At the GGA-PBEsol level, the point defect $\mathrm{V_{Cu}}^{0}$ (site 1 of 3) in CoCu$_7$ (I4/mmm) (32 atoms/cell) shows a density of states within about 0.4 eV of the Fermi level of 0.738 states/eV per atom, a net spin moment of the cell of 0.002 μB and a largest spin moment on one atom of 1.171 μB.

According to r²SCAN, RbHoS$_2$ (R-3m) (remark: not the ground state) has a computed band gap of 1.5 eV.